Calculated properties

Crystal, Space group, Theory, c12 [GPa], c44 [GPa], Largest local spin magnetic moment μ_spin [Bohr magnetons], ν_H, Polycrystalline longitudinal elastic wave velocity v_l [km s⁻¹], Polycrystalline transverse sound velocity [km s⁻¹]
HfRuFeAl, F-43m, PBEsol, 136.1, 94.95, 0.729, 0.296, 5.468, 2.945